DFT results

Compound  Symmetry  System  Theory  Remark  Result
Ti8AlC4  P63/mmc  -  r2SCAN  -  net magnetic moment μ 0.00 Bohr magnetons per atom
Hf5Sn2  C2/m  (1 1 2) facet  r2SCAN  -  surface formation energy 1.52 J m-2
Hf3CN2  Immm  -  RPBE  -  RPBE-calculated adsorption energy E_ads for CO -0.544 eV
Ag2HgGeTeS3  Cm  (0 0 1) facet  r²SCAN+rVV10  may be polar  surface formation energy 0.88 J m-2